Simulation summary

Ga₂MgGeN₄ [I4̄2m, tetragonal]
functional: DFT (r2SCAN)
refractive indices for light polarised (across c): 2.256

Pd₄Ti₂HfSb₄ [I4̄2m, tetragonal]
functional: DFT (r2SCAN)
refractive indices for light polarised (across c): 4.399
refractive indices for light polarised (along c): 4.385

LiSiBO₄ [I4̄, tetragonal]
functional: DFT (r2SCAN)
refractive indices for light polarised (across c): 1.614
refractive indices for light polarised (along c): 1.625

chalcopyrite CuAlS2 [I-42d]
functional: DFT (r2SCAN)
refractive indices for light polarised (across c): 2.461
refractive indices for light polarised (along c): 2.439
observed: refractive index 2.4 (chalcopyrite)

AlGaO₃ [R32, rhombohedral]
functional: DFT (r2SCAN)
refractive indices for light polarised (across c): 1.886
refractive indices for light polarised (along c): 1.862

ordered CuAlTe₁.₅S₀.₅ [C2, monoclinic]
functional: DFT (r2SCAN)
refractive indices for light polarised (at θ = 75° from z and φ = 0° from x): 2.846
refractive indices for light polarised (at θ = 15° from z and φ = 180° from x): 2.856

Al₅As₃S₃ [Pmm2, orthorhombic]
functional: DFT (r2SCAN)
refractive indices for light polarised (along a): 2.502
refractive indices for light polarised (along b): 2.417
refractive indices for light polarised (along c): 2.476

Li2SrSiO4 [P3121]
functional: DFT (r2SCAN)
refractive indices for light polarised (across c): 1.681
refractive indices for light polarised (along c): 1.686

metanatrolite (Al₂Na₂Si₃O₁₀) [C2, monoclinic]
functional: DFT (r2SCAN)
refractive indices for light polarised (along c): 1.548
refractive indices for light polarised (at θ = 46° from z and φ = 0° from x): 1.549
refractive indices for light polarised (along b): 1.558

Al₂CuAgS₄ [I4̄2m, tetragonal]
functional: DFT (r2SCAN)
refractive indices for light polarised (across c): 2.349
refractive indices for light polarised (along c): 2.441